the gas-phase dissociative electron attachment e⁻ + Pt(MeCp)Me2(NH2) → Pt(MeCp)Me2⁻ + NH2
functional: r2SCAN-D4//ωB97X-D3(BJ)
remark: not checked against measurements
thermochemical threshold E_th(0 K): 0.55 eV

(101)-oriented alpha-cristobalite SiO₂ with a silanol number of 4.9 OH/nm2 (all single silanols), reaction O-Zr(NMe2)3* + H2 → O-ZrH(NMe2)2* + HNMe2 (co-reactant's ligand exchange; following O-H* + Zr(NMe2)4 → O-Zr(NMe2)3* + HNMe2; the grafted Zr is bonded to one O and one OH of the surface), A_cell = 1.63 nm²
functional: r2SCAN+rVV10
remark: not checked against measurements; the starting surface has a lower form
ΔE_ads of the pre-reaction complex (negative when bound): -0.10 eV
reaction energy after byproduct desorption, relative to the separated reactants: 1.27 eV
reaction energy from separated reactants to separated products at the most favorable site found: 1.00 eV
reaction energy ΔE_r before product desorption, referenced to the separated reactants: 0.34 eV
energy of desorption of the volatile reaction product: 0.93 eV

amorphous Ga-Zn oxide (Ga:Zn = 2:1), O atom (bonded to 2 Ga and 1 Zn; 3.14 Å from the defect) at an O vacancy holding one H (charge -1; as H on metal; the missing O was bonded to 2 Ga and 1 Zn; nearest metals Ga at 1.7 Å, Zn at 2.0 Å, Ga at 2.5 Å, Zn at 3.0 Å and Ga at 3.1 Å)
functional: r2SCAN
remark: such values missed their lab check; a learned potential made the glass; metals trap two of the electrons
¹⁷O C_Q: 5.43 MHz
EFG asymmetry parameter η: 0.72

CHCHCHCHC adsorbed on the TiSi₂ (131) facet terminated by silicon and titanium (C54 structure, a axis shortest, c axis longest)
functional: RPBE//rev-vdW-DF2
remark: the same calculation in rev-vdW-DF2 missed its lab check
formation energy relative to CH₄(g) and H₂(g): 6.48 eV

fluorinated wurtzite ZnO(10-10), with 11.9 F per nm², surface Zn atom (bonded to O and 2 F, and to Cl of the adsorbate; 1.3 Å below the adsorbate-free surface's top heavy atom) beside reacted SiCl4 (split into Cl3Si (on O) and Cl (on Zn)), coverage 0.75 per nm²
functional: PBEsol ΔSCF on r2SCAN+rVV10 geometries
remark: its lab check passed, but had no case like this; the surface is metastable, as it has a lower form; its calibration, in a metal, may not carry over; other products may be lower
Zn 2p3/2 binding energy (referenced to the vacuum level of the adsorbate-free surface, calibrated to one measured line): 1028.37 eV

an O vacancy near the interface of amorphous La2O3 on amorphous SiO2, 0.5 Å into the amorphous La2O3 from interface 1, at a site bonded to 2 La + 1 Si
functional: HSE06
remark: one site in one model
total spin moment in charge state +2: 0.00 μ_B
smallest La-La interatomic distance across the vacant site (charge state +2): 3.98 Å

the reaction H2O2* → OOH* + H* on Ir(111) precovered with 1.9 (MeCp) per nm², 1.61 nm² cell
functional: harmonic transition-state theory on RPBE//rev-vdW-DF2
log₁₀ of the forward rate constant k_f (s⁻¹) at 200 °C: 9.1
log₁₀ of the forward rate constant k_f (s⁻¹) at 300 °C: 9.7
log₁₀ of the forward rate constant k_f (s⁻¹) at 400 °C: 10.1

CH₃CH₂I adsorbed on Rh(111) with an I precoverage of 5.0 nm⁻², slab cell with a surface area of 1.01 nm²
functional: rev-vdW-DF2
nearest-neighbour I_ads–Rh_surf distance: 2.74 Å
maximum C-H bond length within the adsorbate: 1.10 Å
C-C bond length of the adsorbed species: 1.51 Å
d_C–I of the adsorbed species: 2.22 Å

single H substituting for one O in amorphous In–Si oxide of composition In:Si = 5:1, site-averaged value
functional: DD-PBE0
remark: a learned potential made the glass; not checked against measurements
insertion energy per H into the vacancy from H₂ gas, empty charge state 0, filled charge state +1, E_F = CBM (negative means favourable): -0.33 eV
insertion energy per H into the vacancy from H₂ gas, empty charge state +2, filled charge state +1, E_F = CBM (negative means favourable): -0.51 eV

InMe3 adsorbed on InP(100)-(2×2), ending in P dimers with one H each, coverage 0.72 per nm², intact
functional: HSE06-D3//r2SCAN+rVV10
remark: not checked against measurements; at best metastable, as a reacted form is lower in r2SCAN+rVV10
E_slab+ads − E_slab − E_ads,free: -1.16 eV

homogeneous gas-phase protolytic reaction between HfI₄ and PH₃ producing Hf(PH₂)I₃ and HI
functional: ωB97X-D3(BJ)
Hf–I interatomic distance for the bond that reacts in the first reactant: 2.64 Å
Mayer's bond order for the reacting hafnium-iodine bond in the first-listed reactant: 1.26
Hirshfeld partial charge on the Hf atom of the first reactant: 0.39 e
bond distance d(H–P) (reactant 2, reacting bond): 1.42 Å
BO_Mayer(H–P) of the reacting bond in reactant 2: 0.98

ZnInGaO₄ (space group R3m), W-for-Ga substitution, ordered model, q = +3, n_def = 1×10²⁰ cm⁻³, without phonon-carrier scattering
functional: r2SCAN + T-matrix and Boltzmann transport
remark: this method missed its lab check on dopants that give free carriers; the defect's scattering is probably a little low; the real, disordered material conducts heat much less well
κ_ph(300 K) along c: 13.9 W m⁻¹ K⁻¹

aqueous complexation of [Hg(NH₂OH)(H₂O)₅]²⁺ by NH₂OH yielding [Hg(NH₂OH)₂(H₂O)₂]²⁺ + 3 H₂O, ligand, in any protonation state: hydroxylamine
functional: r2SCAN-D4/SMD//B3LYP-D4 with 12 explicit outer waters
remark: the same calculation in ωB97M-V/SMD missed its lab check; the method's mean absolute error on like measurements is 2.9 log units
log10 of the association constant at 25 °C: 5.7

N diffusion into the Pt(111) surface, 10.6 N/nm² adlayer (5/cell), weakest-bound atom, subsurface ≤ 2.15 Å deep → 2.15–4.3 Å deep, most stable site of each range, rest on the surface
functional: BEEF-vdW on rescaled rev-vdW-DF2 geometries
remark: not checked against measurements
energy barrier for the entire pathway, neglecting zero-point vibrational energy: 1.10 eV

amorphous mixed oxide of indium, gallium and zinc in the atomic proportions 4:2:3, O atom (bonded to 3 In and 1 Ga; 2.70 Å from the defect) at an O vacancy holding one H (charge -1; as H on metal; the missing O was bonded to 2 In and 1 Ga; nearest metals In at 1.8 Å, In at 1.8 Å, Ga at 2.1 Å, In at 3.1 Å and Ga at 3.2 Å)
functional: HSE06 on r2SCAN geometries
remark: such values missed their lab check; a learned potential made the glass; it may ionize in a larger cell; metals trap two of the electrons, and in HSE06 such forms are almost never as stable as charge +1
¹⁷O C_Q: -2.48 MHz

Mn at the coincidence interface of Mo(110) with two sheets of graphene, solute replacing Mo at its most compressed site, area per solute 1.12 nm², 16:22 surface unit-cell matching, misorientation 6.2°, graphene ε = -0.1% / -2.6%
functional: r2SCAN+rVV10
remark: not checked against measurements; an idealized interface, with no sites tried inside the graphene
segregation energy relative to a substitutional site in bulk Mo (negative = favorable segregation): -0.56 eV

interstitial N atom in a stack of amorphous HfO₂ and amorphous SiO₂ contacted on both sides by TiN(001) electrodes, with 1.7 additional O atoms per square nanometre, in the electrode's outer plane at interface 2 (with the amorphous SiO2), 8.6×10¹³ per cm²
functional: r2SCAN
remark: one site in one model
length of the N atom's shortest bond, to N: 1.400 Å
Bader charge of the N atom: -1.19 e

the aqueous cleavage of the Sn-N bond of Sn(OH)3-NHSn(OH)3 (a cluster model of the oxidised surface of a nitride of Sn) by acid hydrolysis with H3O⁺, 3 further explicit waters, etchant at 1 mol/L, hydrolysis
functional: r2SCAN-D4/SMD//B3LYP-D4
remark: this method missed its lab check; rough, as its top isn't a saddle; the metal has fewer neighbors than in many solids, so may react far more easily than its film; the metal may hold too few waters; ωB97M-V's barriers on metals are below measured ones; forms with a further bridge, which can be much lower, were left out
overall free-energy barrier ΔG‡ (25 °C, largest climb from the reactants or any earlier minimum): 67.1 kJ/mol
log10 of the pseudo-first-order Eyring rate constant per bond in s⁻¹ at 25 °C and 1 mol/L etchant: 1.0

S-covered Ge(100) at 6.3 S atoms/nm², starting from the clean p(2×2) buckled-dimer surface, reaction 1/2 S2(g) → S(surface), 1.28 nm² slab cell
functional: RPBE//r2SCAN+rVV10
remark: r2SCAN+rVV10 missed its lab check on metals; a rebuilt layer, which a real surface needn't reach
avg. reaction energy, zero to current coverage: -1.36 eV
mean energy of reaction for raising the coverage from 3.1 per nm² to this value: -1.41 eV

Si₀.₅Ge₀.₅(100)-(2×1):Cl (one Cl per dimer atom), etch step (*Si)SiCl3 → *SiCl + SiCl2(g) (SiCl2 leaving; once the site has reacted with 2 HCl), reacting Si with initial Si–Cl 2.04, 2.04, 2.04 Å and Si–Si 2.38 Å, 2.04 Å and 2.38 Å bonds cleaved, 1.22 nm² supercell
functional: r2SCAN+rVV10
remark: includes the strain of a crowded layer; its k-points omit Γ, so the gap may be too wide; one random arrangement of the alloy
E_HOMO (slab, before reaction, vs. vacuum): -6.26 eV
lowest unoccupied level of the slab relative to the vacuum level before reaction: -4.59 eV

aqueous Sn–N bond scission via acid hydrolysis with H₃O⁺ in a SnF₃-NHSn(OH)₃ cluster representing the oxidized surface of tin nitride, 3 more waters included explicitly, 1 mol dm⁻³ etchant, proceeds by hydrolysis
functional: B3LYP-D4/C-PCM
remark: this method missed its lab check; the metal has fewer neighbors than in many solids, so may react far more easily than its film; the metal may hold too few waters; ωB97M-V's barriers on metals are below measured ones; forms with a further bridge, which can be much lower, were left out
increase in Gibbs energy at 25 °C across the pair of points setting the barrier in ωB97M-V: 90.0 kJ/mol

amorphous In-Ga oxide (In:Ga = 1:5), O atom (bonded to 3 Ga; 2.85 Å from the defect) at interstitial H (charge -1; as a hydroxyl; nearest metals Ga at 2.6 Å, Ga at 2.6 Å, Ga at 2.8 Å, Ga at 2.8 Å and In at 3.0 Å)
functional: r2SCAN
remark: not checked against measurements; a learned potential made the glass; the structure isn't a minimum in HSE06; metals trap two of the electrons, and in HSE06 such forms are almost never as stable as charge +1; includes a lasting rearrangement of the glass; without the cell's charged background, about 0.2 eV higher per unit of positive charge; with the core hole its sign may differ
O 1s binding energy shift in the initial-state approximation, relative to the O mean in the pristine film: 0.64 eV
O 1s BE shift (initial state only, same atom, defective minus pristine): -0.11 eV

amorphous mixed oxide of indium, gallium and zinc in the atomic proportions 1:4:1, O atom (bonded to 1 In and 2 Ga; 2.71 Å from the defect) at interstitial H (charge -1; as H on metal; nearest metals In at 1.8 Å, Ga at 2.2 Å, Ga at 2.5 Å, Ga at 2.7 Å and In at 2.8 Å)
functional: HSE06 on r2SCAN geometries
remark: such values missed their lab check; a learned potential made the glass; usually not the lowest form at this charge; includes a lasting rearrangement of the glass; the sign means little, as η is near 1
¹⁷O C_Q: 6.19 MHz

F-43m ZnTe containing 5.6×10²⁰ cm⁻³ of Na_Zn defects (3.12% of Zn sites), periodic doping, neutral charge state, lattice vectors held at pristine r2SCAN+rVV10 values, SOC off
functional: LAK on r2SCAN geometries
remark: not checked against measurements
computed undoped host band gap: 2.136 eV

Ni (space group Fm-3m), B hopping between interstitial positions, ferromagnetic state
functional: r2SCAN + harmonic transition-state theory on rescaled RPBE geometries and vibrations
remark: the same calculation in RPBE missed its lab check on diffusivities; this functional tends to overestimate metals' moments
log₁₀[D(100 °C)/(m² s⁻¹)]: -26.0
log₁₀[D(400 °C)/(m² s⁻¹)]: -16.9
log₁₀[D(800 °C)/(m² s⁻¹)]: -12.7
activation energy for diffusion from the Arrhenius slope at 400 °C: 1.51 eV
log₁₀[D₀/(m² s⁻¹)] at 400 °C: -5.6

isolated P atom adsorbed on the basal plane of single-layer 1T-SnS₂
functional: transition-state theory on r2SCAN+rVV10
remark: this method missed its lab check on barriers; may depend on the cell and k-mesh
hopping rate per path in the easiest direction at 25 °C: 1.3e+08 s⁻¹
hopping rate per path in the easiest direction at 100 °C: 1.3e+09 s⁻¹
hopping rate per path in the easiest direction at 250 °C: 1.7e+10 s⁻¹
hopping rate per path in the easiest direction at 400 °C: 7.1e+10 s⁻¹

RhSi (space group Pnma), In on Rh's site, rich limits set by the pure elements or spontaneous vacancies, ignoring other compounds
functional: optB86b-vdW on r2SCAN geometries
remark: not checked against measurements
defect formation energy of dissolved In, Rh-rich chemical potentials, bulk In reference: 2.90 eV
defect formation energy of dissolved In, Si-rich chemical potentials, bulk In reference: 1.34 eV

wurtzite BeO (space group P63mc), F on O's site next to a vacancy of Be, in its lowest form at each charge
functional: HSEsol
remark: not checked against measurements
lowest eigenvalue of the elastic dipole tensor in charge state -1, with the Fermi level at the VBM (positive for lattice expansion): 0.1 eV
P_2 (principal elastic dipole components ordered P_1 ≤ P_2 ≤ P_3, positive = expansive), q = -1, E_F = E_VBM: 6.8 eV
most positive principal value of the elastic dipole tensor for charge state -1, Fermi level pinned at the VBM (positive for an expansive defect): 7.5 eV

Zn/Sn co-substituted AlN in the layered hexagonal phase, kept flat, with cation-site fractions of 8.33% and 8.33%, respectively, stress-free, Al₄₀Zn₄Sn₄N₄₈ SQS supercell, one configuration
functional: HSE06 on r2SCAN+rVV10 geometries
remark: not checked against measurements
E − E_wz: 258.2 meV per formula unit

cubic ZnS, Ru interstitial, using elemental reference phases for the atomic chemical potentials
functional: HSE06
remark: a lower state may be missing; a hybrid suits this metal reservoir poorly; not checked against measurements
defect formation energy with E_F halfway between the VBM and CBM: 3.30 eV
favoured charge state with the Fermi energy at the middle of the band gap: 1 e
defect formation energy ΔH_D,q (q = +2, E_F = E_V): 0.31 eV
defect formation energy ΔH_D,q (q = +1, E_F = E_V): 1.61 eV
defect formation energy ΔH_D,q (q = 0, E_F = E_V): 3.79 eV
defect formation energy ΔH_D,q (q = -1, E_F = E_V): 7.13 eV

the reaction Si3H8* → SiH3SiHSiH3* + H* on Ni/Si-terminated NiSi(111) precovered with 2.6 PF3 per nm², 1.16 nm² cell
functional: optB88-vdW//rev-vdW-DF2
remark: the same calculation in rev-vdW-DF2 missed its lab check on clean surfaces' barriers
E_a of the reverse step, with the products adsorbed apart as the reference: 1.61 eV

rock-salt MgO, Ga–Na complex (Ga_Mg–Na_Mg), charge -1, spin 1/2, about C2v symmetry, nucleus: Na with 6 O at 2.21 to 2.23 Å, part of the defect, 2.89 Å from the atom with the most spin
functional: PBEsol on HSE06 geometries
remark: this charge is never the stable one
C_Q(²³Na): 0.49 MHz
site spin magnetisation (Voronoi-cell integration): 0.002 electrons